Simulation summary

[PET-OMat-S (machine-learned potential)] Co4ZnGa3 (R-3m, rhombohedral): bulk elastic modulus = 172 GPa
[PET-OMat-S (machine-learned potential)] Sr2Te3Se3 (Cm): bulk elastic modulus = 30 GPa
[MACE-MPA-0 (machine-learned potential)] Ru2GeSn (P4/mmm, tetragonal): bulk elastic modulus = 201 GPa
[MACE-MPA-0+D3(BJ) (machine-learned potential)] Rb6Tl3AsP2 (C2, monoclinic): bulk elastic modulus = 19 GPa
[DFT (PBEsol)] Al2Ga2PSb3 (Amm2, orthorhombic): bulk elastic modulus = 58 GPa
[hybrid DFT (HSE06)] Ti2ZrNi4Si4 (Immm): bulk elastic modulus = 189 GPa
[PET-OMAD-S (machine-learned potential)] BaZrP2 (R-3m, rhombohedral): bulk elastic modulus = 75 GPa
[PET-MAD-S 1.6 (machine-learned potential)] Ti5Nb4 (Fmmm, orthorhombic) (remark: doubtful: it relaxed to a cell whose proportions differ from the given one's by over 8%): bulk elastic modulus = 111 GPa
[MACE-MPA-0 (machine-learned potential)] Hf5TiZr2O2 (I4/mmm, tetragonal): bulk elastic modulus = 123 GPa
[MACE-MPA-0 (machine-learned potential)] Sc3PtGa2Al3 (P-62m, hexagonal): bulk elastic modulus = 94 GPa
[PET-OMat-S (machine-learned potential)] TaNb4Si3 (I4/mcm, tetragonal): bulk elastic modulus = 185 GPa
[PET-MAD-S 1.6 (machine-learned potential)] Ti9Zn3C2N (P-3m1): bulk elastic modulus = 157 GPa
[DFT (PBEsol)] Cu2Al2Se3Te (C2, monoclinic): bulk elastic modulus = 69 GPa
[DFT (r2SCAN)] La4PtNiPd2 (Pmm2, orthorhombic): bulk elastic modulus = 72 GPa
[PET-OMat-S (machine-learned potential)] B2Si2Ge2AsP (P-4): bulk elastic modulus = 102 GPa
[rVV10] TaSn2Se6 (C2/m, monoclinic): bulk elastic modulus = 33 GPa